Computed values

GGA-PBEsol predicts that the rubidium zirconium fluoride Rb₂ZrF₆ (space group P3̄m1, #164) (remark: the highest of several in any direction) has a zone-center LO phonon frequency of 573 cm^-1.
BLYP gives wolframite-type MgWO₄ (remark: the highest of several in any direction) a zone-center LO phonon frequency of 865 cm^-1.
RPBE predicts that chalcopyrite CdSiP₂ (remark: the highest of several in any direction) has a zone-center LO phonon frequency of 473 cm^-1.
r²SCANh gives rutile MgF₂ (space group P4₂/mnm, #136) (remark: the highest of several in any direction) a zone-center LO phonon frequency of 630 cm^-1.
r²SCANh predicts that tetragonal BiOBr (space group P4/nmm) (remark: the highest of several in any direction) has a zone-center LO phonon frequency of 536 cm^-1.
HSE06+D3 predicts that RbClO₃ (space group R3m, #160) (remark: the highest of several in any direction) has a zone-center LO phonon frequency of 1076 cm^-1.
BLYP predicts that sulvanite Cu₃VS₄ (space group P4̄3m, #215) (remark: the highest of several) has a zone-center LO phonon frequency of 425 cm^-1.
r²SCAN+U gives trippkeite CuAs₂O₄ (remark: the highest of several in any direction; with HSE06's ε∞) a zone-center LO phonon frequency of 782 cm^-1.
r²SCAN+rVV10 gives scheelite SrWO₄ (remark: the highest of several in any direction) a zone-center LO phonon frequency of 908 cm^-1.
r²SCAN gives orthorhombic GdFeO₃ (remark: the highest of several in any direction; with HSE06's ε∞) a zone-center LO phonon frequency of 666 cm^-1.
r²SCAN+U predicts that MgFe2O4 (space group Imma) (remark: the highest of several in any direction; with HSE06's ε∞) has a zone-center LO phonon frequency of 733 cm^-1.
r²SCAN0 predicts that Ag2WO4 (space group Pnn2) (remark: the highest of several in any direction) has a zone-center LO phonon frequency of 927 cm^-1.
HSEsol predicts that spinel ZnCr₂O₄ (remark: the highest of several) has a zone-center LO phonon frequency of 736 cm^-1.
revPBE gives Nd2Zr2O7 (space group Fd-3m) (remark: the highest of several) a zone-center LO phonon frequency of 629 cm^-1.
r²SCAN gives portlandite Ca(OH)₂ (remark: the highest of several in any direction) a zone-center LO phonon frequency of 3816 cm^-1.
optB88-vdW predicts that rock-salt CoO (space group Fm-3m) (remark: the mean of the levels into which its lower symmetry splits it; the same as its TO mode, since it is a metal in this method) has a zone-center LO phonon frequency of 358 cm^-1. As measured, it has a zone-centre LO phonon of 520 cm⁻¹ (rock-salt, neutron scattering).